First-principles data

With HISS, we obtain for missing oxygen atom in the amorphous InGaZnO₄ network (remark: a learned potential made the glass; not checked against measurements) a standard deviation over sites of the lowest single-hop barrier (charge +2, the vacancy moves) of 0.33 eV.